Q: What does HSE06 hybrid DFT give for C14H23NOSi [P-1]?
A: The theoretical electronic band gap is 6.49 eV.

Q: What does HSE06 hybrid DFT give for Cl1 Ni1 Se2 [No. 12]?
A: The theoretical electronic band gap is 0.00 eV.

Q: What does HSE06 hybrid DFT give for SrPaNbO6 (strontium protactinium niobium oxide) [No. 163]?
A: The theoretical electronic band gap is 4.97 eV.

Q: What does HSE06 hybrid DFT give for Y2ScSe4 [Imma]?
A: The theoretical electronic band gap is 0.00 eV.

Task: estimate the r2SCAN+rVV10 result for Ra2SrN2 [P-3m1].
Answer: theoretical electronic band gap 0.00 eV

Task: estimate the r2SCAN+rVV10 result for Sr3Tm2UP6 (strontium thulium uranium phosphide) [No. 12] (remark: 4f levels left out).
Answer: theoretical electronic band gap 0.85 eV

Task: estimate the HSE06 hybrid DFT result for B1 Br12 Sc7 [No. 148].
Answer: theoretical electronic band gap 0.78 eV

Task: estimate the r2SCAN meta-GGA result for S2 Sc6 Se3 Zn1 [No. 12].
Answer: theoretical electronic band gap 0.00 eV

Q: What does r2SCAN meta-GGA give for the Pd-Ag-Au compound PdAg3Au8 [No. 2]?
A: The theoretical electronic band gap is 0.00 eV.

Q: What does HSE06 hybrid DFT give for C11H11N5O4 [No. 2]?
A: The theoretical electronic band gap is 3.48 eV.

Q: What does HSE06 hybrid DFT give for BaCuCrF7 (barium copper chromium fluoride) [No. 5]?
A: The theoretical electronic band gap is 4.34 eV.

Q: What does HSE06 hybrid DFT give for RhIr3Si2 (rhodium iridium silicide) [No. 26]?
A: The theoretical electronic band gap is 0.00 eV.

Task: estimate the HSE06 hybrid DFT result for Mn2CrVSe6 [R3].
Answer: theoretical electronic band gap 0.00 eV

Q: What does r2SCAN+rVV10 give for elpasolite CLLC [No. 225]?
A: The theoretical electronic band gap is 5.23 eV.

Q: What does HSE06 hybrid DFT give for KPb2BiCl8 (potassium lead bismuth chloride) [No. 10]?
A: The theoretical electronic band gap is 3.69 eV.

Task: estimate the HSE06 hybrid DFT result for LaGd3O4Cl4 [Amm2].
Answer: theoretical electronic band gap 5.95 eV